Calculated properties

Li₃TeF (space group Pm3̄m, No. 221) was studied in WC, where its longitudinal speed of sound in a polycrystal equals 4.939 km/s, its transverse speed of sound in a polycrystal equals 3.052 km/s and its elastic Debye temperature equals 408.7 K.
Within GGA-PBEsol, BaPt2Cu2Au (space group Cccm) is found to have a longitudinal speed of sound in a polycrystal of 3.745 km/s, a transverse speed of sound in a polycrystal of 1.849 km/s and an elastic Debye temperature of 234.4 K.
NaSr₂O₆I (space group Fm3̄m, No. 225) was studied in DFT-LDA, where its longitudinal speed of sound in a polycrystal equals 5.875 km/s, its transverse speed of sound in a polycrystal equals 3.377 km/s and its elastic Debye temperature equals 477.5 K.
Ge6Sn3SiC6 (space group Pm) was studied in PET-OMat-S+D3(BJ) (machine-learned potential), where its longitudinal speed of sound in a polycrystal equals 6.207 km/s, its transverse speed of sound in a polycrystal equals 3.734 km/s and its elastic Debye temperature equals 492.5 K.
In₃AlGa₂As₃Sb₃ (space group P31m, No. 157) was studied in SevenNet-l3i5 (machine-learned potential), where its longitudinal speed of sound in a polycrystal equals 3.726 km/s, its transverse speed of sound in a polycrystal equals 1.958 km/s and its elastic Debye temperature equals 210.4 K.
CuGaGe (space group F4̄3m, No. 216) was studied in PET-MAD-S 1.6 (machine-learned potential), where its longitudinal speed of sound in a polycrystal equals 4.337 km/s, its transverse speed of sound in a polycrystal equals 2.155 km/s and its elastic Debye temperature equals 284.0 K.
Ga₃SiCPN₂ (space group Pm, No. 6) was studied in PET-OMat-S (machine-learned potential), where its longitudinal speed of sound in a polycrystal equals 7.205 km/s, its transverse speed of sound in a polycrystal equals 4.228 km/s and its elastic Debye temperature equals 589.1 K.
Within MACE-MPA-0 (machine-learned potential), Ba₂RuAlO₆ (space group Fm3̄m, No. 225) (remark: not the ground state) is found to have a longitudinal speed of sound in a polycrystal of 6.190 km/s, a transverse speed of sound in a polycrystal of 3.421 km/s and an elastic Debye temperature of 486.1 K.
Within r²SCAN, CoNiCu₃ (space group Cm, No. 8) is found to have a longitudinal speed of sound in a polycrystal of 5.504 km/s, a transverse speed of sound in a polycrystal of 2.807 km/s and an elastic Debye temperature of 419.6 K.
Within GGA-PBEsol, ordered Hf₀.₂₅Ti₀.₇₅MoN (space group I4mm, No. 107) is found to have a longitudinal speed of sound in a polycrystal of 7.200 km/s, a transverse speed of sound in a polycrystal of 4.024 km/s and an elastic Debye temperature of 583.3 K.
Within WC, Ca₂RuH₆ (space group Fm3̄m, No. 225) is found to have a longitudinal speed of sound in a polycrystal of 5.902 km/s, a transverse speed of sound in a polycrystal of 3.598 km/s and an elastic Debye temperature of 547.5 K.
SrGeS3 (space group Pm-3m) was studied in SevenNet-l3i5 (machine-learned potential), where its longitudinal speed of sound in a polycrystal equals 5.199 km/s, its transverse speed of sound in a polycrystal equals 2.800 km/s and its elastic Debye temperature equals 328.5 K.
Sc₄Pb₅Ge₃ (space group Cm, No. 8) was studied in r²SCAN, where its longitudinal speed of sound in a polycrystal equals 3.504 km/s, its transverse speed of sound in a polycrystal equals 1.868 km/s and its elastic Debye temperature equals 217.8 K.
Within GGA-PBEsol, Co₂NiAg (space group P4mm, No. 99) is found to have a longitudinal speed of sound in a polycrystal of 5.405 km/s, a transverse speed of sound in a polycrystal of 2.787 km/s and an elastic Debye temperature of 406.1 K.
Mn₃Co (space group Fm3̄m, No. 225) was studied in PET-OMat-S (machine-learned potential), where its longitudinal speed of sound in a polycrystal equals 4.837 km/s, its transverse speed of sound in a polycrystal equals 2.804 km/s and its elastic Debye temperature equals 406.0 K.
Within GGA-PBEsol, V₂RuIrRh₈ (space group C2/m, No. 12) is found to have a longitudinal speed of sound in a polycrystal of 6.461 km/s, a transverse speed of sound in a polycrystal of 3.707 km/s and an elastic Debye temperature of 516.5 K.